Simulation summary

Hf2ZrS4Te2 (C2/m), sheet, 2 layers; HSE06@PBE; electron affinity: 4.65 eV
MgZrN2 (R-3m), (11-20) surface, 8.0 Å film; rVV10; calculated smallest direct gap: 0.852 eV
(11-20)-oriented trigonal Ga3P2Sb surface (No. 156), slab thickness = 4.0 Å; GGA-PBEsol; mean distance to the nearest neighbour: 2.345 Å; distance between the film's outermost nuclei: 3.053 Å; shortest distance between two atoms: 2.287 Å
MoO3-II (P21/m), sheet, 2 layers; HSE06@PBE; electron affinity: 6.29 eV; vs experiment: MoO3 (Pnma): electron affinity 6.4 eV
Co5Fe2, thin (100)-oriented layer, parent-cubic {310} orientation, with a thickness of about 8 Å; r2SCAN meta-GGA; work function: 4.16 eV
CuInO2 (P3m1), (11-20) surface, 3.4 Å film; r2SCAN+SOC (remark: doubtful: it includes the strain energy of another functional's geometry); surface energy: 0.61 J/m2
(111)-oriented cubic Al3Ir surface (No. 221), slab thickness = 13.3 Å; r2SCAN meta-GGA; work function: 4.46 eV
bismuth arsenide, thin (100)-oriented layer, ca. 11 Å thick, outermost arsenic exchanged for phosphorus; PBE+D3(BJ); work function: 4.40 eV